Computed values

Task: estimate the HSE06 on r²SCAN geometries result for interstitial Ni atom at an edge-type threading dislocation (a-type) in hexagonal GaN (space group P6$_3$mc, No. 186) (Burgers vector 1/3⟨11-20⟩, line along [0001], glide plane (1-100), core structure: 5/7 ring, one defect per 10.4 Å of line) (remark: not checked against measurements).
Answer: lowest-formation-energy charge state in the dislocation core, E$_F$ − E$_V$ = 51% of E$_g$ 0.00 e, most stable charge state in the bulk with the Fermi level 51% of the way up the gap 1 e, (0/-1) transition level above the bulk valence band maximum for the defect at the dislocation core 2.48 eV, charge transition level ε(+2/+1) in the bulk, relative to the VBM 1.30 eV and charge transition level ε(+1/0) in the bulk, relative to the VBM 2.35 eV

Q: What does HSE06 on r²SCAN geometries give for interstitial O at the core of the 30° Shockley partial dislocation with P core atoms in cubic InP (space group F-43m, No. 216) (Burgers vector 1/6⟨112⟩, line along ⟨110⟩, glide plane (111), core structure: glide set, with its core atoms paired along the line, one defect per 16.7 Å of line) (remark: not checked against measurements)?
A: The equilibrium charge state q at the dislocation core for E$_F$ = E$_{VBM}$ + E$_g$/2 is 0.00 e, the ground-state charge of the defect in bulk material away from the dislocation, E$_F$ at the middle of the band gap is 0.00 e and the (0/-2) transition level above the bulk valence band maximum for the defect at the dislocation core is 1.10 eV.

Task: estimate the PBEsol on r²SCAN geometries result for one excess Zr atom in hydrogenated a-SiN at 20 at.% H (midgap Fermi level) (remark: not checked against measurements; the glass is a bond-switching model; no lower charge was tried; the guest binds to a flaw of the glass in some cells).
Answer: most stable charge state 0.00 e

Task: estimate the r²SCAN result for an extra Mg atom in amorphous Ta3N5 (Fermi level at mid-gap) (remark: not checked against measurements; a learned potential made the glass).
Answer: most stable charge state 2 e

Task: estimate the HSE06 on r²SCAN geometries result for magnesium on the aluminum site at the undissociated basal-plane screw dislocation in hexagonal AlN (space group P6$_3$mc, No. 186) (Burgers vector 1/3⟨11-20⟩, line along ⟨11-20⟩, core structure: shuffle set, in the middle of a six-membered ring, one defect per 12.4 Å of line) (remark: not checked against measurements).
Answer: equilibrium charge state q at the dislocation core for E$_F$ = E$_{VBM}$ + E$_g$/2 -1 e, ground-state charge of the defect in bulk material away from the dislocation, E$_F$ at the middle of the band gap -1 e, (+1/0) transition level above the bulk valence band maximum for the defect at the dislocation core 0.62 eV, (0/-1) transition level above the bulk valence band maximum for the defect at the dislocation core 1.16 eV and charge transition level ε(0/-1) in the bulk, relative to the VBM 0.61 eV

Q: What does r²SCAN+rVV10 on r²SCAN geometries give for one Pt interstitial in FSG (SiOF) with 7% F (midgap Fermi level) (remark: not checked against measurements; the glass is a bond-switching model)?
A: The most stable charge state is 0.00 e.

Q: What does r²SCAN give for an interstitial Ir atom in organosilicate glass (SiCOH) with 25% CH$_2$ bridges (midgap Fermi level) (remark: not checked against measurements; the glass is a bond-switching model)?
A: The most stable charge state is 0.00 e.

Q: What does DD-PBE0 on r²SCAN geometries give for an added In atom in a-Ga$_2$O$_3$ (midgap Fermi level) (remark: not checked against measurements; a learned potential made the glass)?
A: The most stable charge state is 3 e.

Q: What does r²SCAN give for an interstitial Ir atom in a-SiO$_2$ with an OH:Si ratio of 1:6 (midgap Fermi level) (remark: not checked against measurements; the glass is a bond-switching model)?
A: The most stable charge state is 0.00 e.

Q: What does HSE06 on r²SCAN geometries give for an added Cr atom in a-InGaZnO$_4$ (midgap Fermi level) (remark: not checked against measurements; a learned potential made the glass)?
A: The most stable charge state is 3 e.

Task: estimate the r²SCAN result for an extra Ir atom in amorphous Hf2Si2O5N2 (Fermi level at mid-gap) (remark: not checked against measurements; a learned potential made the glass; no lower charge was tried).
Answer: most stable charge state 0.00 e

Q: What does r²SCAN+rVV10 on r²SCAN geometries give for an extra Fe atom in organosilicate glass (SiCOH) with CH2 as a quarter of its bridges (Fermi level at mid-gap) (remark: not checked against measurements; the glass is a bond-switching model)?
A: The most stable charge state is 0.00 e.

Task: estimate the HSE06 on r²SCAN geometries result for one Co atom inserted into a silicon-rich a-SiN:H network containing 13% hydrogen (midgap Fermi level) (remark: not checked against measurements; the glass is a bond-switching model; no lower charge was tried; this method may prefer other sites).
Answer: most stable charge state -1 e

Q: What does DD-PBE0 on r²SCAN geometries give for an added Co atom in a-In$_2$O$_3$ (midgap Fermi level) (remark: not checked against measurements; a learned potential made the glass)?
A: The most stable charge state is 3 e.

Task: estimate the PBEsol on r²SCAN geometries result for a single Sc impurity in hydrogenated a-SiC with 42% H (midgap Fermi level) (remark: not checked against measurements; the glass is a bond-switching model; no lower charge was tried; charge or spin leaves the guest in some cells).
Answer: most stable charge state 0.00 e

Task: estimate the PBEsol on r²SCAN geometries result for an extra Ni atom in amorphous SiO2 with one OH group to six Si (Fermi level at mid-gap) (remark: not checked against measurements; the glass is a bond-switching model).
Answer: most stable charge state 1 e